First-principles data

barium praseodymium ruthenium oxide (Ba₂PrRuO₆) (C2/m); r²SCAN; energy of formation: -2.6 eV/atom
CaZnTeO5 (C2/c); r²SCAN; energy of formation: -1.9 eV/atom